| Crystal | Symmetry | Case | Functional | Result |
|---|---|---|---|---|
| ZrNb3Fe8 | P3m1 | - | DFT (PBEsol) | bulk modulus B 193 GPa |
| Nb3N | Cmcm | - | DFT (r2SCAN) | mass density 7.99 g cm⁻³; formation energy with respect to competing phases 218 meV per atom; cohesive energy 6.59 eV/atom; density of states at the Fermi level 0.63 per eV per atom |
| Y4Ge | I4/mmm | - | DFT (r2SCAN) | atomic volume 33.3 Å^3/atom |
| OsYO4 | P21/c | - | DFT (r2SCAN) | formation energy -2.33 eV/atom |
| GaBi2AgO5 | P-1 | - | r2SCAN+rVV10 | formation energy -1.33 eV/atom |
| IrNi2Cr | P42/mmc | - | DFT (r2SCAN) | atomic volume 12.0 Å^3/atom |
| Ir3TiO8 | P2 | - | DFT (r2SCAN) | bulk modulus B 258 GPa |
| delafossite FeCuO2 | R-3m | transition: Néel | HSE06 fit to orders | Curie-Weiss temperature from HSE06 energy mapping 32 K |